DFT results

[SCAN+rVV10] Sc₂Cr₂CSi₂ (C2/m, No. 12), external pressure of 8 GPa: calculated band gap = 0.0 eV